Calculated properties

We ran ωB97M-V/SMD//B3LYP-D4 on the aqueous oxidation of the Ge-Si bond of Ge(SiH3)(OH)2-SiH3 (a cluster model of SiGe) by H2O2 with H3O⁺ (3 further explicit waters, etchant at 1 mol/L, its parts already together, multistep oxidation) (remark: this method missed its lab check) and found that its electronic energy of the third transition state relative to the separated reactants (2 Ge-O bonds form, O-O breaks and 2 H transfers) is 8.9 kJ/mol. When polar orthorhombic (Pca21) ZrO2 with Zn on 6.25% of the cation sites and W on 6.25% of the cation sites (mechanically free, single SQS configuration Zr28Zn2W2O64, uniform polarization flip, spacer layers turn polar and polar layers turn into spacers) is calculated with r2SCAN (remark: not checked against measurements; another path to the same state is lower), the polarisation switching barrier is 43.3 meV per formula unit. We ran PBEsol on rescaled r2SCAN geometries on a self-supporting film (orientation (112), thickness 1.75 nm) of tetragonal NbP (I4_1md, tetragonal) (16 atomic planes, top and bottom surfaces differ, upper one terminated by Nb) (remark: not checked against measurements) and found that its per-atom excess energy E_exc vs. bulk (0 K) is 0.267 eV per atom and its excess energy per unit nominal surface area at 0 K is 2.37 J m⁻². When the reaction Cu(acac)2* → Cu(acac)* + acac* on Al-terminated θ-CuAl2(001) precovered with 3.8 CH3 per nm² (1.83 nm² cell, acac: acetylacetonate) is calculated with RPBE//rev-vdW-DF2 (remark: the surface itself rearranges; the search may have missed a lower arrangement of the layer), the apparent activation barrier, referenced to the gas-phase reactant is -0.83 eV. When the gas-phase dissociative ionization e⁻ + InF3(OMe2) → InF3⁺ + Me2O + 2 e⁻ is calculated with CCSD(T)//ωB97X-D3(BJ) (remark: not checked against measurements), the thermochemical threshold at 0 K is 14.49 eV. When an O atom (bonded to 3 Hf at 2.01 to 2.12 Å; 2.6 Å from the defect's centre; 3.5 Å into the monoclinic HfO2(001) from the electrode's outer plane) at interstitial O (1.9 Å into the monoclinic HfO2(001) from the electrode's outer plane) in a stack of monoclinic HfO2(001) sandwiched between Ti3AlC(001) electrodes is calculated with LAK ΔSCF on r2SCAN geometries (remark: atoms' shifts narrowly missed their lab check; one small model of the interface; the stack's own moments are left out), the O 1s core-level shift relative to the same atom in the defect-free structure is -0.04 eV. When a primary Se recoil in WSe2 (2H phase, CN = 3 (W), 150-atom supercell, T = 0 K, r2SCAN+rVV10 lattice parameters, v₀ ∥ [0.8 -1 0.2 -0.14], 60° from a bond axis, miss distance 1.5 Å to the Se atom 3.0 Å ahead, single MD trajectory, 15.7 eV PKA) is calculated with HSE06 on r2SCAN geometries (remark: not checked against measurements), the total formation energy of the relaxed residual defects is 6.81 eV. We ran binary-encounter-Bethe (BEB) theory on G0W0 levels//ωB97X-D3(BJ) on gaseous ZrCl3(NHtBu) (name: (tert-butylamido)trichlorozirconium) (remark: not checked against measurements) and found that its σ_ion (total, electron impact, 10 eV) is 0.0303 Å², its σ_ion (total, electron impact, 12 eV) is 0.396 Å², its σ_ion (total, electron impact, 15 eV) is 3.70 Å², its σ_ion (total, electron impact, 20 eV) is 10.4 Å², its σ_ion (total, electron impact, 30 eV) is 19.6 Å² and its σ_ion (total, electron impact, 50 eV) is 26.8 Å². We ran one-shot HSE06 on r2SCAN+rVV10 orbitals and geometries on an isolated slab with 6 metal-atom layers built from bulk P21/c HfO2 in the (001) orientation (2×1 supercell, non-passivated, 1 Ta_Hf and 1 N_O in each 53 Å² cell, dopants placed in the second cation layer) (remark: the same calculation in r2SCAN+rVV10 missed its lab check) and found that its dopant segregation energy referenced to the mid-film site, negative when segregation is favored is -0.130 eV per Ta. We ran PBEsol on rescaled r2SCAN geometries on a self-supporting film (orientation (01-11), thickness 1.87 nm) of trigonal Ta2N (P-3m1, trigonal) (24 atomic layers thick, Ta surface and N subsurface layers on each side, 0.18 Å apart before relaxation) and found that its N(EF) is 0.594 states/(eV atom). When Ca on Hf's site next to interstitial F in monoclinic HfO2 (P21/c) (net spin 1 μB at charge -2 and 0 μB at charge -3, in a metastable form at charge -3) is calculated with DD-r2SCAN (remark: one charge is never the lowest (negative U)), the generalized coordinate change ΔQ, charge states -2/-3 is 3.42 amu^½ Å and the ΔR_max between charge states -2 and -3 is 0.37 angstrom. When the reaction CH3* + H* → CH4(g) (recombinative desorption) at two bonded surface atoms (Ga-CH3 and N-H) on otherwise clean GaN(10-10), with one Si atom in the nearest like top site that isn't bonded to the site (1.32 nm² cell) is calculated with r2SCAN+rVV10 (remark: not checked against measurements), the energy change of reaction, final state = separated products is 1.67 eV, the reaction energy ΔE before by-product desorption, products adsorbed is 1.39 eV and the desorption energy of the gaseous product is 0.28 eV. We ran r2SCAN+rVV10//rev-vdW-DF2 on dissociation of adsorbed CH2CH into adsorbed CH2 and CH on the Al-terminated (110) surface of D0₂₃ ZrAl3 (remark: not checked against measurements) and found that its reaction energy with each species adsorbed separately is -0.58 eV. We ran PBEsol ΔSCF on r2SCAN+rVV10 geometries on an O atom (in C5H2F5O2; bonded to H and C, and to Al of the surface; donating an H bond to O) of reacted hexafluoroacetylacetone (enol) (split into C5H2F5O2 (on Al and N) and F (on Al)) on bare AlN(10-10) (coverage 1.08 per nm²) (remark: its lab check passed, but had no case like this; other products may be lower) and found that its O 1s binding energy (referenced to the vacuum level of the adsorbate-free surface, calibrated to one measured line) is 539.39 eV. When a molybdenum-for-indium substitution in InAs (defect conc. 1E20/cm3, q = +1, 2 unpaired e⁻, excl. free-carrier scattering) is calculated with PBEsol (partly with r2SCAN force constants) + T-matrix and Boltzmann transport (remark: the same calculation in r2SCAN missed its lab check on dopants that give free carriers; the defect's scattering is probably a little low; leaves out scattering by the defect's spin or reorientation; the host's gap nearly or wholly closes in this functional), the κph at T = 200 K is 21.5 W/(m K), the κph at T = 400 K is 10.9 W/(m K) and the κph at T = 600 K is 7.00 W/(m K). When WCl6* dissociation into WCl5* and Cl* on the Si-terminated (112) surface of tetragonal WSi2 with 4.8 preadsorbed I atoms per nm² (simulation cell of 1.24 nm² in the surface plane) is calculated with harmonic transition-state theory on r2SCAN+rVV10//rev-vdW-DF2 (remark: the same calculation in rev-vdW-DF2 missed its lab check on clean surfaces' barriers; the layer rearranges into a higher form than its reference, and a lower one may exist; the saddle has no imaginary mode on a rigid slab; may be too fast, as any rise to the separated fragments isn't counted), the log10 kf(200 °C) in s⁻¹ is 10.2, the log10 kf(300 °C) in s⁻¹ is 10.6 and the log10 kf(400 °C) in s⁻¹ is 10.9.